Calculated properties

r2SCAN on r2SCAN+rVV10 geometries run on hydroxylated monoclinic HfO2(-111), with 2.3 terminal OH and 2.3 bridging OH per nm², surface Hf atom (bonded to 6 O, and to Cl of the adsorbate; 1.8 Å below the adsorbate-free surface's top heavy atom; one of 3 alike) beside reacted HfCl4 (split into Cl3Hf (on Hf and O) and Cl (on Hf)), coverage 0.76 per nm² (remark: other products may be lower) finished: Bader atomic charge q(Hf) in the electronic ground state = 2.60 e, net Bader charge of the core-ionized hafnium atom, core-hole charge included = 2.73 e, peak-to-peak variation of the initial-state hafnium 4f7/2 shift among like atoms = 0.16 eV
DFT (r2SCAN) run on Σ3 (11-1)/(-1-15)[1-10] asymmetric tilt grain boundary in L12 Al3Sc (remark: not checked against measurements) finished: W_sep = 2.03 J/m²
rev-vdW-DF2 run on Langmuir–Hinshelwood step acac(a) + N₂H₄(a) → Hacac(a) + NH₂NH(a) over Mo(321), Hacac: acetylacetone (enol), acac: acetylacetonate (remark: not checked against measurements) finished: energy change of the surface reaction, each species adsorbed on its own = 0.13 eV
hybrid DFT (HSE06) run on Si3N4 on the polar faces of GaN, N atom (bonded to 1 Si at 1.75 Å and 3 Ga at 1.93 to 2.02 Å; 0.8 Å into the GaN from the interface at the N face (000-1) of GaN) in a stack (remark: one small model of the interface) finished: IAO-derived net atomic charge q(N) in the ground state = -0.91 e
LAK on r2SCAN geometries run on a-InGaZnO₄ cooled at a rate of 270 × 10¹² K/s, O atom (bonded to 1 In and 2 Ga at 1.87 to 2.23 Å), defect-free, melt-quenched sample 1 (remark: such values missed their lab check; a learned potential made the glass) finished: ¹⁷O C_Q = 3.41 MHz
HISS run on C vacancy near the interface of SiO2 on 4H-SiC(11-20), in 4H-SiC, 3.8 Å from interface 2, site coordinated by 4 Si (remark: one site in one model; a metastable level in HSE06; includes a wider rearrangement of the stack; the carrier is trapped on other atoms nearby; the same calculation in HSE06 missed its lab check) finished: trap energy ET − EV for the -1/-2 transition, with EV of 4H-SiC = 3.02 eV
DFT (r2SCAN) run on amorphous multicomponent oxide with In, Ga and Zn cations in a mole ratio of 1:1:4, In atom (with a share of the trapped electrons; neighbours O at 2.08, 2.13 and 2.14 Å; nearest metal In at 2.66 Å; 4.4 Å from the defect) at interstitial H (charge -1; as a hydroxyl; nearest metals Zn at 2.2 Å, Zn at 2.3 Å, In at 2.5 Å, Zn at 2.7 Å and Zn at 2.9 Å) (remark: not checked against measurements; a learned potential made the glass; metals trap two of the electrons, and in HSE06 such forms are almost never as stable as charge +1; includes a lasting rearrangement of the glass; without the cell's charged background, about 0.2 eV higher per unit of positive charge; with the core hole its sign may differ) finished: initial-state ΔBE(In 1s) vs. the In mean in the defect-free film = 0.15 eV, initial-state indium 1s core-electron binding energy minus that of the same atom without the defect = 0.01 eV
LAK on r2SCAN geometries run on amorphous In-Ga-Zn oxide (In:Ga:Zn = 1:1:2), O atom (bonded to 1 In and 3 Zn at 1.96 to 2.12 Å), defect-free, quenched sample 5 (remark: such values missed their lab check; a learned potential made the glass) finished: ¹⁷O C_Q = 3.77 MHz
transition-state theory on rev-vdW-DF2//r2SCAN+rVV10 run on clean Ru(0001), reaction [C4H9S]* + Ru(PhEt)(Et-chd) → [C4H9S]Ru(PhEt)* + Et-chd (Ru(PhEt)(Et-chd) = (1-ethyl-1,4-cyclohexadiene)(ethylbenzene)ruthenium) at a full inhibitor layer of butanethiol (bound by BuSH → C4H9S* + ½ H2; 5.7 per nm²), less one molecule per cell,, 10 Pa gas pressure, 1.57 nm² cell (remark: not checked against measurements; a structure isn't fully relaxed; from a constrained structure, not a true saddle; its electronic state is in doubt; the final products' energy is unknown; with estimated vibrations) finished: common logarithm of the net per-site reaction rate in s⁻¹ at 150 °C, competition from other reactions ignored = -57.2, common logarithm of the net per-site reaction rate in s⁻¹ at 250 °C, competition from other reactions ignored = -46.3, common logarithm of the net per-site reaction rate in s⁻¹ at 350 °C, competition from other reactions ignored = -38.9
ωB97M-V//r2SCAN+rVV10 run on amorphous Si3N4 with 4.3 NH2 and 4.3 NH per nm², dichlorobis(cyclopentadienyl)hafnium adsorbed on a full inhibitor layer of acetylacetone (enol) (bound by Hacac + NH2* → C5H7O2* + NH3; 3.4 per nm²), less one molecule per cell,, 1.16 nm² cell (remark: not checked against measurements; one patch of a glass that a learned potential made; the slab has a lower form) finished: energy change on adsorption of the intact molecule (negative if bound) = -1.11 eV
DFT (r2SCAN) run on amorphous multicomponent oxide with In, Ga and Zn cations in a mole ratio of 4:2:3, O atom (bonded to 2 In and 1 Ga; to 2 In, 1 Ga and 1 Zn without the defect; 3.98 Å from the defect) at interstitial H (charge +1; as a hydroxyl; nearest metals Zn at 2.5 Å, In at 2.6 Å, In at 2.9 Å, In at 3.1 Å and Ga at 3.2 Å) (remark: such values missed their lab check; a learned potential made the glass) finished: ¹⁷O C_Q = 4.94 MHz, asymmetry ηQ of the quadrupole coupling tensor = 0.89
CCSD(T)//ωB97X-D3(BJ) run on gas-phase dissociative electron attachment e⁻ + SnH2(OMe) → SnH(OMe)⁻ + H (remark: not checked against measurements) finished: Eth (thermochemical, 0 K) = 0.55 eV
RPBE//r2SCAN+rVV10 run on SnO₂(110) (rutile, fluorinated, F coverage 9.3 nm⁻²), reaction SnCl4* → Sn vacancy + SnCl4(g) at a top Sn atom (originally bonded to 5 O and 1 F), cell area 1.29 nm² (remark: not checked against measurements; a state may be metastable; sensitive to the slab's thickness; the last uptake includes an O atom's return to its site) finished: etch product desorption energy = -0.46 eV
r2SCAN+rVV10 run on amorphous SiO2, one Xe atom (remark: not checked against measurements; a learned potential made the glass) finished: median lowest-site insertion energy E_ins (5 cells, free-gas reference, negative = bound) = -0.31 eV, dissolution energy at the most favorable site including zero-point energy (referenced to the free gas, negative for binding, median across 5 cells) = -0.30 eV
transition-state theory on CCSD(T)//PBE0-D3(BJ) run on gas-phase reaction HfBr4 + NH3 → HfBr3(NH2) + HBr (remark: not checked against measurements; the barrier from the reactants' complex may be much higher) finished: base-10 logarithm of the per-molecule reaction rate in s⁻¹ at 200 °C and p(co-reactant) = 100 Pa = -5.3, base-10 logarithm of the per-molecule reaction rate in s⁻¹ at 300 °C and p(co-reactant) = 100 Pa = -3.8, base-10 logarithm of the per-molecule reaction rate in s⁻¹ at 400 °C and p(co-reactant) = 100 Pa = -2.7
DFT (PBEsol) run on Sc/Ta co-substituted rutile TiO₂ (4 Sc and 4 Ta per 8 f.u., each replacing one Ti), lowest-energy arrangement identified, zero stress, space group P4̄21m (remark: not checked against measurements) finished: lowest Γ-point optical phonon frequency (24-atom cell, no LO-TO splitting) = 58 cm^-1, Gamma-point frequency of the top optical branch (24-atom cell, nonanalytic term omitted) = 845 cm^-1
HSE06 + Boltzmann transport with a constant mean free path run on ScCd₃ in P6₃/mmc, r2SCAN-relaxed structure (remark: the same calculation in r2SCAN missed its lab check; the mean Hall coefficient's sign depends on the scattering that is assumed) finished: 295 K ordinary Hall coeff. (low field, B along a, − for electrons, + for holes) = -1.66 ×10⁻¹⁰ m³/C, weak-field ordinary Hall constant at 295 K for a c-axis field (positive if hole-like) = 6.66 ×10⁻¹⁰ m³/C, direction-averaged initial slope dρ_H/dB of the ordinary Hall resistivity at 295 K (negative if electron-like) = 1.11 ×10⁻¹⁰ m³/C
rev-vdW-DF2 run on CH₃CN* + O* → CH₂CN* + OH* step on the (111) surface of Cu (remark: not checked against measurements) finished: energy change of the surface reaction, each species adsorbed on its own = 0.00 eV
r2SCAN-D4/SMD//B3LYP-D4 run on HF₂⁻-mediated Si–Si scission of SiH(GeH₃)(SiH₃)-SiH₃ (a cluster representing SiGe) in aqueous medium, 3 added explicit waters, c(etchant) = 1 mol/L, along the associative path (remark: this method missed its lab check; the change with temperature is unreliable) finished: base-10 logarithm of the per-bond Eyring rate in s⁻¹ at 80 °C and an etchant concentration of 1 mol L⁻¹ = -5.8
DFT (r2SCAN) run on amorphous multicomponent oxide with In, Ga and Zn cations in a mole ratio of 10:1:1, In atom (neighbours O at 2.10, 2.16, 2.17 and 2.36 Å; H at 1.85 Å; nearest metal Zn at 2.96 Å; 1.85 Å from the defect) at an O vacancy holding one H (charge -1; as H on metal; the missing O was bonded to 3 In and 1 Zn; nearest metals In at 1.7 Å, In at 2.0 Å, In at 2.3 Å, In at 3.5 Å and In at 3.9 Å) (remark: such values missed their lab check, which had only other elements; a learned potential made the glass; it may ionize in a larger cell; metals trap two of the electrons, and in HSE06 such forms are almost never as stable as charge +1) finished: ¹¹⁵In quadrupolar coupling constant C_Q = -133 MHz, asymmetry ηQ of the quadrupole coupling tensor = 0.67
PBE0-D3(BJ)//ωB97X-D3(BJ) run on the gas-phase dissociative ionization e⁻ + Mo(EtCp)(CO)(NO) → Mo(EtCp)(CO) + NO⁺ + 2 e⁻ (remark: not checked against measurements) finished: Eth (thermochemical, 0 K) = 12.91 eV
hybrid DFT (HSE06) run on interstitial O in amorphous In-Zn oxide (In:Zn = 1:3), mean over sites, Fermi level at the conduction band minimum, against ½O2 (remark: a learned potential made the glass; not checked against measurements, and a related check on crystals missed) finished: ΔEf (charge 0) = 0.84 eV, ΔEf (charge -2) = -0.23 eV
transition-state theory on rev-vdW-DF2//r2SCAN+rVV10 (no better than guessing on published processes) run on pristine TiN(100) against an amorphous SiO₂ surface carrying 4.1 OH groups per nm², initial uptake of bis(tert-butylimido)bis(dimethylamido)molybdenum after the inhibitor trimethoxy(propyl)silane (100 Pa; a layer with a one-molecule gap in each cell wherever it stays), p_precursor = 10 Pa (remark: this method missed its lab check on sticking probabilities; first steps on ideal surfaces, not a film's selectivity; one patch of a glass that a learned potential made; the slab has a lower form; this approach missed its lab check on selectivity; uptake on SiO2 may be too high; uptake on TiN(100) may be too high) finished: log10(rate on TiN(100) / rate on SiO₂) at 150 °C = 0.0, log10(rate on TiN(100) / rate on SiO₂) at 250 °C = 0.0, log10(rate on TiN(100) / rate on SiO₂) at 350 °C = 0.0
HSE06 + Boltzmann transport with a constant mean free path run on orthorhombic zirconium ruthenium phosphide, r²SCAN meta-GGA geometry, axes labelled c, a, b from longest to shortest (remark: the same calculation in r2SCAN missed its lab check) finished: 295 K ordinary Hall coeff. (low field, B along a, − for electrons, + for holes) = -1.33 ×10⁻¹⁰ m³/C, low-field Hall coefficient R0 for H ∥ b at T = 295 K = 0.869 ×10⁻¹⁰ m³/C, weak-field ordinary Hall constant at 295 K for a c-axis field (positive if hole-like) = -0.364 ×10⁻¹⁰ m³/C, direction-averaged initial slope dρ_H/dB of the ordinary Hall resistivity at 295 K (negative if electron-like) = -0.275 ×10⁻¹⁰ m³/C